DFT results

ωB97M-V with measured sublimation enthalpies and rev-vdW-DF2's formation energy of the solid predicts that the deposition of TiSi2(s) from Ti(C6H6)2(g) and 2 SiH4(g), releasing 2 C6H6(g) and 4 H2(g) (remark: this method missed its lab check) has an enthalpy of reaction at 298 K of -2.81 eV.
ωB97M-V//ωB97X-D3(BJ) gives gaseous AlCl3 (name: aluminium trichloride) an Al-centred 3s character of the orbital holding the additional electron in the structurally relaxed anion of 38 %, an Al-centred 3p character of the orbital holding the additional electron in the structurally relaxed anion of 28 %, a Cl-centred 3p character of the orbital holding the additional electron in the structurally relaxed anion of 24 %, a residual weight of the relaxed anion's extra-electron orbital after projecting out the occupied free-atom shells of 9 % and a root-mean-square orbital radius r_rms of the excess electron (relaxed anion) of 2.0 Å.
HSE06 on r2SCAN geometries gives Te-doped 4H-SiC (P6₃mc, 1.0×10²¹ cm⁻³, 2.08% of Si sites substituted) (neutral dopant in a periodic supercell, hexagonal site with 4 C neighbors, undoped r2SCAN lattice parameters, 3m site symmetry, without SOC) (remark: not checked against measurements; another form is close in energy, and other methods may prefer it) a calculated mean energy of the Te p level in the gap (above the valence band edge) of 2.14 eV, a calculated bottom of the Te p level in the gap (above the valence band edge) of 2.14 eV, a calculated top of the Te p level in the gap (above the valence band edge) of 2.14 eV, an occupancy f of the Te-p gap level of 100 % and a share on Te of the Te p level in the gap of 34 %.
optB88-vdW//rev-vdW-DF2 gives the reaction CH3C(CH3)NCHC* → CH3C(CH2)NCHC* + H* on Si-terminated NiSi2(111) (remark: the same calculation in rev-vdW-DF2 missed its lab check) a barrier height from the adsorbed reactant to the transition state of 0.58 eV.
DFT (LDA) gives wz-AlN:Mg,Zr with 16.7% Mg and 16.7% Zr as percentages of all cation sites (unstressed, disorder represented by a single Al32Mg8Zr8N48 quasirandom cell) (remark: the same calculation in HSE06 missed its lab check) a calculated energy gap (counting any defect levels) of 1.97 eV.
r2SCAN+rVV10 gives the reaction Ru(tmm)(CO)3 → C7H5O3Ru* + H* (by C-H scission; Ru(tmm)(CO)3 = tricarbonyl(trimethylenemethane)ruthenium) at a full inhibitor layer of acetylacetone (enol) (bound by Hacac → C5H7O2* + ½ H2; 3.3 per nm²), less one molecule per cell, on Mo (110), bare (cell footprint 1.54 nm²) (remark: not checked against measurements) an apparent barrier (transition state vs. separated reactants) of 0.22 eV, an activation energy E_a referenced to the adsorbed state of 0.81 eV, a transition-state destabilization by the inhibitor (positive if raised), inhibited minus uninhibited surface at their respective best sites of 5.41 eV and a ΔE_rxn (separated reactants → adsorbed products) of -0.99 eV.
harmonic transition-state theory on RPBE//rev-vdW-DF2 gives the dissociation step *CoH(PF3)2 → *CoH(PF3) + *PF3 on the (0001) facet of Co (remark: a ligand is bound by another atom than usual; an earlier saddle may be higher; the saddle is mainly another motion than the bond's breaking) a log10 of the backward rate constant in site⁻¹ s⁻¹ at 300 °C and unit coverages of 7.2.
r2SCAN ΔSCF predicts that an O atom (neighbours Ga at 1.87 Å (which has 4 O), Zn at 2.01 Å (4 O), In at 2.09 Å (5 O); 2.37 Å from the defect) at an O vacancy (charge +2; the missing O was bonded to 2 In and 1 Zn; nearest metals Zn at 2.1 Å, In at 2.4 Å, In at 2.4 Å, Zn at 3.0 Å and In at 3.3 Å) in amorphous mixed oxide of indium, gallium and zinc in the atomic proportions 5:1:6 (remark: not checked against measurements; a learned potential made the glass; includes a lasting rearrangement of the glass; without the cell's charged background, about 0.2 eV higher per unit of positive charge) has an O 1s core-level binding energy shift relative to the O average in the defect-free film of 0.47 eV.